Within PBE0-D3(BJ), the gas-phase reaction BiH2Br → BiH2 + Br (remark: not checked against measurements) is found to have a BDE_298 of 252.9 kJ mol⁻¹ and a reaction entropy ΔS_r (298 K, 1 bar) of 118 J/(mol K).

Within rev-vdW-DF2//r2SCAN+rVV10, the reaction O-SiMe3* + AlMe2(OiPr) → O-AlMe(OiPr)* + SiMe4 (inhibitor's displacement; following O-H* + SiMe3(NMe2) → O-SiMe3* + HNMe2; the grafted Si is bonded to one O of the surface) on OH-terminated α-cristobalite SiO2(101), 4.9 single SiOH/nm² (surface cell area 1.63 nm²) (remark: not checked against measurements; a higher saddle may lie on the way) is found to have a barrier height referenced to the adsorbed state of 1.91 eV, a transition-state energy relative to the separated reactants of 0.50 eV and a reverse activation barrier measured from the adsorbed final state of 2.08 eV.

A lithium interstitial defect in monoclinic HfO2 (net spin moment: 0 μB for charge +1, 1 μB for charge 0) was studied in r2SCAN meta-GGA (remark: one charge is never the lowest (negative U); from an extrapolated curve; such barriers missed their lab check, and real ones can be far lower), where its classical thermal barrier for electron capture from the 1D configuration-coordinate model, starting charge state +1 equals 0.16 eV and its Marcus-theory energy barrier to electron capture, initial charge +1 equals 0.18 eV.

Within scalar-relativistic Hartree-Fock, the isolated neutral P–Ca diatomic system (lowest state identified, atoms colliding head-on, vs. initial relative kinetic energy) (remark: not checked against measurements) is found to have a distance of closest approach at 1000 eV of 0.442 Å and a distance of closest approach at 3000 eV of 0.2828 Å.

Within scalar-relativistic Hartree-Fock, the isolated neutral Se–Sr diatomic system (lowest state found, referenced to the free atoms) (remark: not checked against measurements) is found to have a two-body interaction energy at 2.2 Å separation of 0.251 eV and a two-body interaction energy at 2.4 Å separation of -1.017 eV.

Within r2SCAN on rescaled PBEsol geometries, an isolated 0.99 nm thick (0001) slab of Co (P6_3/mmc) (number of atomic layers N = 5) (remark: not checked against measurements) is found to have an excess energy with respect to bulk at 0 K of 0.297 eV/atom and an excess energy per unit nominal surface area at 0 K of 2.24 J/m².

the gas-phase reaction ZnEt2 → ZnEt + Et was studied in ωB97M-V//PBE0-D3(BJ) (remark: this method missed its lab check; may be wrong, to judge by measurements), where its BDE_298 equals 275.3 kJ mol⁻¹, its G(products) − G(reactants) at 298 K and 1 bar equals 222 kJ mol⁻¹, its G(products) − G(reactants) at 500 K and 1 bar equals 184 kJ mol⁻¹ and its G(products) − G(reactants) at 700 K and 1 bar equals 147 kJ mol⁻¹.

NH2 adsorbed on the bare (111) facet of Ir (intact molecule, surface coverage 0.98 nm^-2) was studied in rev-vdW-DF2, where its minimum N-Ir distance between adsorbate N and surface Ir equals 2.10 Å.

Within DD-PBE0 + transition-state theory with r2SCAN prefactors, hydrogen interstitial (H_i) in amorphous In-Zn oxide with In:Zn = 1:3 (structure 5, 153 atoms per cell) (remark: a learned potential made the glass; the activation energy is too high, to judge by measurements; the highest saddle's energy is only estimated) is found to have an activation energy of the defect diffusion coefficient, charge +1, 100–400 °C of 1.33 eV and a log10 of the diffusion pre-exponential factor D_0 in cm²/s, charge state +1, 100 to 400 °C of -1.7.

Within scalar-relativistic r2SCAN, the isolated neutral Ta–W diatomic system (lowest state found, referenced to the free atoms) (remark: not checked against measurements) is found to have a two-body interaction energy at 1 Å separation of 258.1 eV.

HfPtAl (P-62m) (after r2SCAN structural relaxation) was studied in r2SCAN + SOC, where its ⟨v_F⟩ equals 3.61 ×10⁵ m/s.

Within HSE06 hybrid DFT, an osmium interstitial defect in Si-I (minimum-energy configuration at every charge state) is found to have a lowest diagonal component of the elastic dipole tensor in its principal axes, for charge state +1 and a Fermi level at the valence band edge (positive if it swells the crystal) of 0.2 eV, a middle of the three eigenvalues of the elastic dipole P, charge state q = +1, Fermi level pinned at the VBM, P > 0 for expansion of 0.2 eV and a highest principal component of the elastic dipole tensor, P_max (charge state +1, Fermi level at the valence band maximum, positive for expansion of the host) of 3.0 eV.